* ScOI in Pmmn: vdW-DF-C09 (remark: doubtful: it includes the strain energy of another functional's geometry) E_form -3.08 eV/atom
* Ba2CaNb3O9 in P-3m1: PBEsol electronic density of states near the Fermi level (within about 0.4 eV) 0.239 states/eV per atom